Computed values

compound	space group	experimental value	method	ΔH_f [eV atom⁻¹]
tetragonal Fe4Co5	#139	-	DFT (r2SCAN)	-0.1
tetragonal Sr5B4TeO14	#128	-	DFT (r2SCAN)	-2.8
chalcopyrite copper gallium selenide	-	formation enthalpy = -316.6 kJ/mol	HSE06+D3	-0.6
cubic FeCo7	#225	-	DFT (r2SCAN)	0.0
orthorhombic Dy3Rh2Ga9	#71	-	DFT (r2SCAN)	-0.8
LuBi3Nb12O36	Cm	-	r²SCANh	-2.7
monoclinic Hg2OF2	#12	-	hybrid DFT (HSE06)	-1.0
monoclinic TeSe4	#9	-	r²SCAN+rVV10	0.1